Computed values

amorphous Nb0.7Hf0.3O2.35–4H-SiC interface | dielectric-dependent PBE0 (remark: a learned potential made the glass) | calculated insulator bandgap Eg 5.54 eV